Simulation summary

amorphous oxide of In and Zn in the atomic ratio 5:1, Zn atom (neighbours O at 1.91, 1.91, 2.04 and 2.09 Å; nearest metal Zn at 2.68 Å), defect-free quenched configuration #3 | r2SCAN ΔSCF (remark: not checked against measurements; a learned potential made the glass) | ΔEB(Zn 2p) with respect to the pristine-film Zn average -0.13 eV
solid Cr(C11H10)(CO)3 (C11H10 has SMILES C1=CC2CC1c1ccccc12), Pna2_1 molecular solid, Z = 4 | rev-vdW-DF2 (remark: this method missed its lab check on differences between like compounds; probably too high, as the crystal has no thermal expansion or disorder) | entropy of sublimation at 298 K and 1 bar 217 J/(mol K)
the reaction CHCHCHCHCH* → CHCHCHCHC* + H* on Pt(111) | optB88-vdW//rev-vdW-DF2 (remark: the same calculation in rev-vdW-DF2 missed its lab check) | Ea from the adsorbed reactant 0.64 eV
clean wz-ZnO(10-10) surface, ordered monolayer of the carboxylic acid C12H24O3 (R-COOH → RCOO* + H*, R = 11-hydroxyundecyl, H* on a surface anion), grafting density 2.98 molecules/nm², 1 per simulation cell | rev-vdW-DF2 (remark: this kind of calculation missed its lab check; such tilts were far too large) | angle between the chain axis and the surface normal 59 deg
bare Mo(110), surface Mo atom (bonded to 10 Mo, and to Cl and Al of the adsorbate; 0.1 Å above the adsorbate-free surface's top heavy atom) beside intact adsorbed AlMeCl2, coverage 0.89 per nm² | PBEsol ΔSCF on r2SCAN+rVV10 geometries (remark: its lab check passed, but had no case like this; at best metastable, as a reacted form is lower) | BE(Mo 3d5/2) relative to the Fermi edge with single-line experimental calibration 227.88 eV | Mo 3d5/2 chemical shift referenced to the substrate's own Mo 3d5/2 line -0.02 eV
amorphous oxide of In and Zn in the atomic ratio 1:1, O atom (bonded to 3 In and 1 Zn at 1.90 to 2.28 Å), defect-free quenched configuration #5 | r2SCAN with semicore states (remark: such values missed their lab check; a learned potential made the glass) | ¹⁷O C_Q -2.10 MHz
monoclinic zirconia, substitutional As impurity at the O site (As_{O}), on O bonded to 3 Zr at 2.09 Å on average, magnetization 0 μB per cell at charge +1 and 1 μB per cell at charge 0, not the lowest-energy form at charge +1 | r2SCAN meta-GGA (remark: it has rearranged away from the named sites; a lower electronic state was found; one charge is never the lowest (negative U); the host also self-traps holes; such values missed their lab check) | emission linewidth at 0 K for hole capture by the 0 charge state 0.44 eV
amorphous In-Ga oxide (In:Ga = 2:1), O atom (bonded to 2 In and 1 Ga; 3.36 Å from the defect) at an O vacancy (charge +2; the missing O was bonded to 3 In; nearest metals In at 2.3 Å, In at 2.6 Å, Ga at 2.9 Å, In at 3.3 Å and Ga at 3.4 Å) | r2SCAN meta-GGA (remark: such values missed their lab check; a learned potential made the glass) | ¹⁷O C_Q 5.95 MHz | asymmetry parameter η of the electric field gradient tensor 0.77
clean InAs(111)B-(2×2) surface, reaction Ga(CH3)3(g) → Ga(CH3)2* + CH3* (dissociative adsorption) at two atoms of one trimer (bare As and bare As), 1.92 nm² supercell | HSE06-D3(BJ)//r2SCAN+rVV10 (remark: not checked against measurements) | adsorption energy of the reactant before it reacts (negative values mean binding) -0.81 eV | reaction energy relative to the separated reactants, product at the best site found -1.40 eV
Pd2Al3 (P-3m1), freestanding 0.42 nm thick membrane with (11-20) surface orientation, made, number of atomic layers: 2, T: 300 K, transport axis: [0001] | PBEsol + non-self-consistent spin-orbit coupling on rescaled r2SCAN geometries (remark: not checked against measurements) | ballistic Landauer conductance per width 5.33 G₀/nm | conductance per unit cross-section in the ballistic limit 0.980 ×10¹⁵ S/m² | Sharvin conductance per unit area relative to the bulk value 2.18 | ratio of electrical conductivity to that of the bulk for a common constant relaxation time 1.41
gas-phase ligand exchange W((CH3)3CN)2(N(CH3)2)2 + Si2H6 → WH((CH3)3CN)2(N(CH3)2) + CH3N(CH3)SiH2SiH3 | PBE0-D3(BJ)//ωB97X-D3(BJ) (remark: not checked against measurements) | enthalpy of the singlet transition state relative to the separated reactants at 298 K 29.7 kJ/mol
cadmium telluride (F-43m), under [110] uniaxial compressive stress | r2SCAN meta-GGA (remark: past the first instability in r2SCAN) | min. Cd-Te distance at max. stress (neighbors defined at zero strain) 2.79 Å | d_max(Cd–Te) at peak stress over pairs that are neighbors at zero strain 2.83 Å
O DB (two Hf backbonds) + H near the a-HfO2/ML-WS2 interface, within non-crystalline HfO2, 1.2 Å from interface no. 2 | HISS (remark: one site in one model; a lower structure may be missing; not checked against measurements) | passivation ΔE referenced to molecular H2, midgap Fermi level of single-layer WS2, negative if exothermic -1.72 eV
interstitial B at the coincidence interface of Si-terminated CoSi2(111) with Ti(0001), one solute atom per 0.86 nm², matched at 7:12 surface cells, rotated by 10.9°, Ti strained by -2.2% and -2.2% | r2SCAN meta-GGA (remark: not checked against measurements; an idealized interface, with no sites tried inside the Ti; the partner has distorted; it's nearly two separate defects in one place; the fracture surfaces are metastable; the host has moments that may be an artifact; the interface was relaxed in a higher electronic state; on the faces it's nearly two separate defects; the conductor would break within itself first) | free-surface segregation energy from its most stable form, which pushes one Co off its site into an interstice, in bulk CoSi2 (negative if bound) (solute on the Ti fracture surface) -1.95 eV
reaction Cu(acac)2* → Cu(acac)* + acac* on Al-terminated θ-CuAl2(001) precovered with 1.1 acac per nm², 1.83 nm² cell, acac: acetylacetonate | rev-vdW-DF2 (remark: this method missed its lab check on clean surfaces' barriers; the saddle has no imaginary mode on a rigid slab; the clean surface's value is doubtful; it binds differently on the clean surface) | change in apparent activation energy relative to the clean surface, both measured from the gas phase -0.56 eV
Zr(NMe2)4 adsorbed on Si(111), with one CH3 on each top Si atom, coverage 0.87 per nm², intact | ωB97M-V//r2SCAN+rVV10 (remark: not checked against measurements) | electronic adsorption energy ΔE_ads, exothermic negative -0.67 eV
hafnium nitride (Fm-3m), vacancy-mediated Ge diffusion, N sublattice, paired with V_N, rich limits at the elemental references or the onset of spontaneous vacancy formation, other compounds not considered | r2SCAN meta-GGA (remark: this method missed its lab check; diffusion in real samples may be far faster) | activation energy of diffusion with equilibrium vacancies, Hf-rich 3.38 eV | activation energy of diffusion with equilibrium vacancies, N-rich 4.26 eV
Sn-doped t-HfO2 (P42/nmc, 6.25% Sn on cation sites), εxx = εyy = 0% referred to the polar phase's (001) plane, this phase's own lowest-energy orientation, one SQS realization, Hf30Sn2O64 | r2SCAN+rVV10 (remark: the tetragonal cell is distorted, and is tetragonal only on average) | unit-cell volume per cation site 33.34 Å3 | average in-plane normal stress, (σ1 + σ2)/2, tension positive -1.2 GPa
amorphous SiBCN with 8% H (modelled as Si28B24N54C8H10), reaction Si-N + HBr → Si-Br + H-N of one molecule with one Si-N bond, at one 1.67 Å bond picked as typical, with the attacked Si bonded to 3 N and 1 C, and the leaving N to 3 Si at angles of 124° and 140° to the bond | r2SCAN+rVV10 (remark: this method missed its lab check on reaction energies; the glass is a bond-switching model; other bonds change too; this glass's gap and easiest reactions may be those of defects; the attacked bond doesn't fully break) | energy of the product minus that of the free molecule plus the empty glass 4.99 eV
aluminum nitride, substitutional Tc impurity at the Al site (Tc_{Al}), charge +1, spin 1/2, about Cs symmetry, nucleus: Al with 4 N at 1.89 to 1.91 Å, 3.22 Å from the atom with the most spin | r2SCAN on HSE06 geometries | ²⁷Al quadrupolar coupling constant -1.61 MHz | Voronoi atomic spin population ρ 0.005 electrons
amorphous Ga-Zn oxide (Ga:Zn = 2:1), O atom (neighbours Ga at 1.83 Å (which has 4 O), Ga at 1.88 Å (5 O), Ga at 1.91 Å (4 O); 3.2 Å from the defect) at an O vacancy (charge 0; the missing O was bonded to 2 Ga and 1 Zn; nearest metals Ga at 1.5 Å, Ga at 1.6 Å, Zn at 3.3 Å, Ga at 3.3 Å and Ga at 3.5 Å), 1 eV broadening, energy scale calibrated to ZnO's measured peak | r2SCAN with half a core hole (remark: such values missed their lab check; a learned potential made the glass) | onset energy of the oxygen K-edge NEXAFS spectrum at the 0.25 Mb level 532.92 eV | O K-edge XAS centroid (528–548 eV) 539.72 eV | photon energy of the 1st of 3 absorption maxima at the oxygen K edge 535.2 eV | O K-edge XAS peak position (peak 2 of 3) 538.4 eV | position of the 3rd of 3 oxygen K-edge X-ray absorption peaks 540.2 eV
germanium, Ga–vacancy complex (Ga_{Ge}–V_{Ge}), ground-state configuration in each charge state | r2SCAN meta-GGA | lowest eigenvalue of the elastic dipole tensor in charge state 0 (positive for lattice expansion) -9.6 eV | P2 (q = 0), elastic dipole tensor eigenvalue with P1 ≤ P2 ≤ P3 (positive for expansion) -5.4 eV | maximum eigenvalue of the elastic dipole tensor Pij for q = 0 (positive = expansive) -2.0 eV
bare (110)-oriented NiAl surface, ordered monolayer of the alkyne C8H6 (R-C≡CH → RCC* + ½ H2, R = phenyl), grafting density 3.46 molecules/nm², 2 per simulation cell | optB88-vdW on rev-vdW-DF2 geometries (remark: this kind of calculation missed its lab check; such changes were mostly too negative; noisy by about 0.05 eV) | WF shift vs. uncoated substrate -1.50 eV
two-step thermal ALD of Ru on Ru(10-15) with a Ru(ethylbenzene)(1,3-CHD) half-cycle followed by the NH3 half-cycle, doses: 10 Pa for 2 s then 100 Pa for 10 s, with 5 s purges, PhEt: ethylbenzene, chd: 1,3-cyclohexadiene | a mean-field microkinetic model on optB88-vdW//rev-vdW-DF2 (worse than guessing on published processes) (remark: this model missed its lab check; every site acts as a step edge in the model; the precursor already loosens a ligand as it lands; the model has no sink for the precursor's carbon, so any that stays limits growth; unlimited, CVD-like growth from an endless supply of gas, with solid C favoured) | net number of Ru atoms deposited per unit area per cycle at 400 °C 800 atoms/nm²
low-cristobalite SiO2(101) with 4.9 single silanol groups per square nanometre, reaction O-Ga(NMe2)2* + H → O-Ga(NMe2)(NMeCH2)* + H2 (hydrogen abstraction by a radical; following O-H* + Ga(NMe2)3 → O-Ga(NMe2)2* + HNMe2; the grafted Ga is bonded to one O and one OH of the surface), 1.63 nm² supercell | HSE06-D3(BJ)//r2SCAN+rVV10 (remark: not checked against measurements; includes a rearrangement after desorption) | energetic span δE, max(Ej − Ei) with state j after state i, desorption included 0.10 eV
amorphous multicomponent oxide with In, Ga and Zn cations in a mole ratio of 3:1:2, O atom (bonded to 2 In and 1 Zn; to 3 In and 1 Zn without the defect; 2.69 Å from the defect) at an O vacancy holding two H (charge +2; as one H on metal and a hydroxyl; the missing O was bonded to 4 In; nearest metals In at 2.1 Å, In at 2.3 Å, In at 2.3 Å, In at 2.6 Å and Ga at 3.5 Å) | r2SCAN meta-GGA (remark: not checked against measurements; a learned potential made the glass; without the cell's charged background, about 0.2 eV higher per unit of positive charge; with the core hole its sign may differ) | initial-state O 1s core-level shift (CLS) from the mean O binding energy in the defect-free film -0.46 eV | initial-state ΔBE(O 1s) vs. the same atom without the defect -0.07 eV
niobium disilicide (P6222), freestanding 0.48-nm-diameter nanowire oriented along the [0001] direction, 8 atoms/cell, cell formula Nb3Si5 | RPBE on rescaled r2SCAN geometries (remark: this method missed its lab check on elements' work functions; partly reconstructed from the ideal cut) | WF 4.17 eV
indium phosphide (F-43m), ordered alloy with N substituting for 1 of 8 P atoms, charge-neutral In8P7N cell with F-43m symmetry, sheared on the (111) plane in the [11-2] direction, remaining stresses relaxed to zero | r2SCAN meta-GGA | true shear stress τ at γ = 1.4% 0.37 GPa | true shear stress τ at γ = 3.5% 0.88 GPa | true shear stress τ at γ = 7% 1.65 GPa | true shear stress τ at γ = 10.5% 2.30 GPa | true shear stress τ at γ = 14% 2.84 GPa | true shear stress τ at γ = 17.5% 3.27 GPa
Ge (Fd-3m) with Mg on 3.12% of the Ge sites (1.4×10²¹ cm⁻³), periodic array of neutral dopants, at the undoped r2SCAN lattice, no spin-orbit coupling, conduction band edge taken at L | LAK on r2SCAN geometries (remark: not checked against measurements) | Fermi energy measured down from the top of the valence band in the dopant-free host with as many holes and a uniform neutralizing background 0.712 eV
interstitial Sc atom in a-SiC:H with 42% H, cell average, taking the minimum-energy configuration from each cell | PBEsol on r2SCAN geometries (remark: not checked against measurements; the glass is a bond-switching model; charge or spin leaves the guest in some cells; a charge between them is left out, as it didn't stay on the guest; inside a band) | (3+/+) defect level above the top of the valence band -0.31 eV
zinc-blende boron nitride, C–S complex (C_{B}–S_{N}), charge +1, spin 1/2, about C3v symmetry, nucleus: B with 4 N at 1.55 to 1.61 Å, 2.6 Å from the atom with the most spin, mean of 6 alike | HSE06 hybrid DFT (remark: in a test radical the isotropic part was over 25% off the all-electron value) | principal ¹¹B hyperfine coupling constant of smallest magnitude 1.82 MHz | ¹¹B principal hyperfine component A2 (intermediate in magnitude) 2.36 MHz | ¹¹B principal hyperfine component Azz (largest in magnitude) 5.25 MHz | core-polarization contribution to the ¹¹B isotropic hyperfine coupling constant -0.88 MHz
amorphous oxide of Ga and Zn in the atomic ratio 1:5, O atom (bonded to 4 Zn; 3.78 Å from the defect) at an O vacancy holding one H (charge -1; as H on metal; the missing O was bonded to 1 Ga and 2 Zn; nearest metals Ga at 1.5 Å, Zn at 1.5 Å, Zn at 1.9 Å, Zn at 3.1 Å and Zn at 3.2 Å) | r2SCAN meta-GGA (remark: such values missed their lab check; a learned potential made the glass; it may ionize in a larger cell; metals trap two of the electrons, and in HSE06 such forms are almost never as stable as charge +1) | ¹⁷O C_Q 2.15 MHz | asymmetry parameter η of the electric field gradient tensor 0.24